Relaxed structures from a DFT study of the aqueous oxidation of the Ge-Ge bond of Ge(GeH3)3-GeH3 (a cluster model of germanium) by ClO⁻; 3 further explicit waters, one-step oxidation

They can include metastable forms and fragments. Learned potentials proposed many of the starting structures.

The reactants' complex (1 Cl, 5 Ge, 18 H and 4 O atoms, charge -1, singlet), relaxed in B3LYP-D4 in a continuum of water:
28
pbc="F F F"
Ge -1.298 -1.231 -0.669
Ge 0.944 -0.438 -1.206
Ge 0.83 1.187 -3.022
Ge 2.206 -2.367 -2.014
Ge 2.178 0.521 0.667
O -1.048 1.052 2.355
Cl -0.532 1.988 3.679
O -0.611 -1.469 3.134
O -3.698 0.77 2.425
O -1.165 2.728 0.274
H -2.206 -0.146 -0.061
H -1.969 -1.748 -1.962
H -1.228 -2.417 0.319
H 2.247 1.612 -3.467
H 0.103 0.589 -4.247
H 0.067 2.46 -2.593
H 3.635 -1.955 -2.434
H 2.328 -3.448 -0.917
H 1.518 -3.01 -3.238
H 2.031 -0.329 1.945
H 3.678 0.556 0.293
H 1.74 1.965 0.976
H -0.715 -2.016 2.342
H -0.762 -0.536 2.811
H -2.705 0.888 2.417
H -3.889 0.345 1.575
H -0.592 2.364 -0.417
H -1.086 2.084 1.034

The products' complex (1 Cl, 5 Ge, 18 H and 4 O atoms, charge -1, singlet), relaxed in B3LYP-D4 in a continuum of water:
28
pbc="F F F"
Ge 0.224 -1.46 -2.037
Ge -0.263 -1.107 0.334
Ge -2.63 -0.745 0.845
Ge 0.741 -2.851 1.727
Ge 0.753 1.193 2.415
O 0.6 0.481 0.743
Cl 2.353 2.993 -2.669
O -2.355 1.426 -2.421
O 3.006 0.645 -0.642
O -0.244 2.449 -0.996
H 1.512 -2.295 -2.19
H -0.94 -2.242 -2.681
H 0.406 -0.126 -2.778
H -2.924 -1.024 2.334
H -3.5 -1.69 -0.009
H -3.028 0.713 0.535
H 0.373 -2.667 3.214
H 0.225 -4.229 1.263
H 2.278 -2.828 1.592
H -0.658 1.237 3.026
H 1.692 0.279 3.219
H 1.344 2.588 2.179
H -1.585 1.785 -1.913
H -2.985 1.154 -1.738
H 2.835 1.366 -1.288
H 2.164 0.572 -0.139
H 0.057 1.746 -0.372
H 0.549 2.638 -1.552
